{"compound": "Bi2Se (bismuth selenide)", "space_group": "P-3m1", "system": "-1.2% biaxial strain in the (10-10) plane", "method": "PW91", "remark": "doubtful", "mean density of states in a window of roughly ±0.4 eV centred on EF [states/eV per atom]": 0.444}